Computed values

reaction RuO(dmpd)* → RuO* + dmpd* on Ru(0001), dmpd: 2,4-dimethylpentadienyl by rev-vdW-DF2 (remark: the barrier may be far too high, as the path may not begin at the reactant's lowest pose; an earlier saddle may be higher) → stretched Ru-C bond length in the TS geometry (bond breaking) 3.05 angstrom, TS imaginary mode frequency with a frozen slab (absolute value) 64 1/cm, q_Bader(ads) at the TS -1.27 e, zero-point energy correction to the forward activation energy -0.06 eV